Computed values

r2SCAN meta-GGA run on La2SnO2S3 (Pnma) finished: effective mass of electrons along the crystallographic b axis = 0.58 m_0, electron mass parallel to the a-axis = 0.66 m_0, effective electron mass in the c direction = 0.73 m_0
r2SCAN shifted to the HSE06 gap run on KMoSbO5 (No. 14) finished: photon energy at which the direct absorption coefficient reaches 1 μm⁻¹ = 4.49 eV, calculated blueshift of the absorption onset from the bandgap = 0.03 eV, photon energy at which the direct absorption coefficient reaches 10 μm⁻¹ = 4.54 eV, direct contribution to the absorption coefficient at 589 nm = 0.00 per μm, theoretical maximum power conversion efficiency of a 0.5 μm thick solar cell from direct absorption = 0.0 %
r2SCAN+U run on rutile MoO2 (P42/mnm) finished: small-sphere absorption in water over the 400–700 nm range = 14 μm²/μm³, small-sphere absorption in water over the 700–1350 nm range = 16 μm²/μm³
r2SCAN+U run on SrCo(PO4)2 (No. 2) finished: Pugh's ratio B/G = 1.71, P-wave velocity VP = 4.43 km/s, sound velocity vT (shear mode) = 2.54 km/s, vm = 2.82 km/s, Debye characteristic temperature = 355 K, minimum lattice thermal conductivity κ_min = 0.95 W/mK
r2SCAN meta-GGA run on Ti4TaIr5 (P4/mmm) finished: plasma energy ħω_p = 5.02 eV, rms electron group velocity at EF = 4.32 ×10⁵ m/s, figure of merit ρ0λ = 9.60 ×10⁻¹⁶ Ω m², smallest principal plasma frequency = 4.53 eV, Drude plasma energy (maximum over directions) = 5.24 eV, product of bulk resistivity and mean free path (ρ0λ) along the optimal axis = 8.50 ×10⁻¹⁶ Ω m²
r2SCAN+rVV10 run on C14H24Ag2F4O4S4 (No. 2) finished: K0 = 16 GPa
r2SCAN meta-GGA run on Sr2Cu2S3 (C2/m) finished: principal component of the electric field gradient at the strontium site = 6.22 ×10²¹ V/m², Sr quadrupolar asymmetry parameter ηQ = 0.06, modulus of the strontium nuclear quadrupole coupling e²Qq/h = 45.9 MHz, highest nuclear quadrupole resonance frequency of strontium = 7.64 MHz, principal component of the electric field gradient at the copper site = 2.33 ×10²¹ V/m², Cu quadrupolar asymmetry parameter ηQ = 0.02
HSE06 hybrid DFT run on VI2 (No. 166) finished: magnitude of the largest V magnetic moment within atomic spheres = 2.70 Bohr magnetons